First-principles data

transition-state theory on optB88-vdW//r2SCAN+rVV10 predicts that tricarbonyl(cycloheptatriene)molybdenum adsorbed on a full inhibitor layer of pyridine (bound by pyridine → C5H4N* + ½ H2; 4.5 per nm²) on clean TiN (100) facet (1.78 nm² cell) (remark: not checked against measurements; its electronic state is in doubt; with estimated vibrations) has a log10[k_des,mol (s⁻¹)] at 150 °C of 10.5, a log10[k_des,mol (s⁻¹)] at 250 °C of 12.0 and a log10[k_des,mol (s⁻¹)] at 350 °C of 12.9.